DFT results

Q: What does r2SCAN+rVV10 give for Ti4RhAg [P4/mmm]?
A: The density of states within about 0.2 eV of the Fermi level is 0.542 states/eV per atom.

Q: What does PBEsol give for hexagonal Au2Ag7 [P-62m, hexagonal]?
A: The density of states within about 0.2 eV of the Fermi level is 0.254 states/eV per atom, the shear modulus (Hill average) is 27.69 GPa, the Young's modulus (Hill average) is 77.46 GPa, the elastic constant C11 is 184.0 GPa, the elastic constant C12 is 116.1 GPa and the elastic constant C13 is 81.71 GPa.

Q: What does SCAN+rVV10 give for the tetragonal NbMo4 (1 0 0) surface [I4/m, tetragonal] (10.6 Å film)?
A: The density of states within about 0.2 eV of the Fermi level is 0.859 states/eV per atom.

Task: estimate the PBEsol result for the tetragonal SrMg2InSn (1 0 0) surface [I4mm, tetragonal] (9.3 Å film) (remark: doubtful).
Answer: density of states within about 0.2 eV of the Fermi level 0.371 states/eV per atom

Q: What does MS1 give for the tetragonal SrScSn (1 0 0) surface [P4/nmm, tetragonal] (7.2 Å film)?
A: The density of states within about 0.2 eV of the Fermi level is 1.395 states/eV per atom.

Q: What does LDA give for the tetragonal CoAl3 (1 0 0) surface [P4_2/mnm, tetragonal] (9.3 Å film)?
A: The density of states within about 0.2 eV of the Fermi level is 0.518 states/eV per atom.

Task: estimate the r2SCAN+rVV10 result for the orthorhombic YCoGe2 (1 0 0) surface [Cmcm, orthorhombic] (4.1 Å film).
Answer: density of states within about 0.2 eV of the Fermi level 0.659 states/eV per atom

Q: What does PBEsol give for the tetragonal CaZn2Al2 (1 1 0) surface [P4/nmm, tetragonal] (4.1 Å film)?
A: The density of states within about 0.2 eV of the Fermi level is 0.583 states/eV per atom.

Task: estimate the BEEF-vdW result for tetragonal YRu2Ge2 [I4/mmm, tetragonal].
Answer: density of states within about 0.2 eV of the Fermi level 0.525 states/eV per atom

Task: estimate the HSE06 result for a (10-10)-oriented slab of Sc3Pt2Ga3 (about 12 Å thick (on the ordered crystal's own axes)).
Answer: density of states within about 0.2 eV of the Fermi level 0.417 states/eV per atom

Q: What does LDA give for the monoclinic Zr2IrP (0 0 1) surface [P2_1/m, monoclinic] (14.1 Å film)?
A: The density of states within about 0.2 eV of the Fermi level is 0.729 states/eV per atom.

Task: estimate the r2SCAN+SOC result for the (010) surface of Ti4W [P21/m] (9.1 Å film).
Answer: density of states within about 0.2 eV of the Fermi level 1.414 states/eV per atom

Q: What does PBEsol give for the orthorhombic ZrPtGe (0 1 0) surface [Pnma, orthorhombic] (5.9 Å film)?
A: The density of states within about 0.2 eV of the Fermi level is 0.821 states/eV per atom.

Task: estimate the HSE06 result for tetragonal tantalum diarsenide [I4/mmm, tetragonal].
Answer: density of states within about 0.2 eV of the Fermi level 0.373 states/eV per atom and mean Fermi velocity 10.43 10⁵ m/s

Task: estimate the r2SCAN+SOC result for cubic ZrPtPdIn [F-43m, cubic].
Answer: density of states within about 0.2 eV of the Fermi level 0.588 states/eV per atom and mean Fermi velocity 4.504 10⁵ m/s

Task: estimate the PBEsol result for the trigonal Nb2Ru (11-20) surface [P-3m1, trigonal] (4.5 Å film).
Answer: density of states within about 0.2 eV of the Fermi level 1.120 states/eV per atom

Q: What does N12 give for the (11-20) surface of Co2N [P-31m] (9.3 Å film)?
A: The density of states within about 0.2 eV of the Fermi level is 1.119 states/eV per atom, the spin polarisation near the Fermi level is -30.11 % and the largest spin moment on one atom is 0.818 μB.

Task: estimate the SCAN+rVV10 result for tetragonal AuAg4Zn4 [I4/mmm, tetragonal].
Answer: density of states within about 0.2 eV of the Fermi level 0.266 states/eV per atom

Task: estimate the HISS result for the rhombohedral TiIr2RhAl4 (11-20) surface [R-3m, rhombohedral] (4.3 Å film) (remark: not the ground state; doubtful).
Answer: density of states within about 0.2 eV of the Fermi level 0.384 states/eV per atom

Task: estimate the rev-vdW-DF2 result for the tetragonal SrScHfPt2 (1 0 0) surface [I-4m2, tetragonal] (4.5 Å film).
Answer: density of states within about 0.2 eV of the Fermi level 1.013 states/eV per atom

Task: estimate the HSE06 result for the tetragonal PtAg5 (1 1 0) surface [P4/mmm, tetragonal] (4.0 Å film) (remark: doubtful).
Answer: density of states within about 0.2 eV of the Fermi level 0.279 states/eV per atom

Q: What does r2SCAN+rVV10 give for the ThCr2Si2-type RbCo2Se2 (1 0 1) surface (11.0 Å film)?
A: The density of states within about 0.2 eV of the Fermi level is 0.233 states/eV per atom, the spin polarisation near the Fermi level is -39.28 % and the largest spin moment on one atom is 2.203 μB.

Q: What does HSE06 give for the monoclinic LaPtGeSi (1 1 0) surface [P2_1/m, monoclinic] (9.0 Å film)?
A: The density of states within about 0.2 eV of the Fermi level is 0.363 states/eV per atom.

Q: What does r2SCAN give for rhombohedral SrMg2Cu2Sn2 [R-3m, rhombohedral]?
A: The density of states within about 0.2 eV of the Fermi level is 0.218 states/eV per atom.